When monoclinic CsRbH2BrCl3 in C2 is calculated with r²SCAN50, the calculated band gap is 8.6 eV.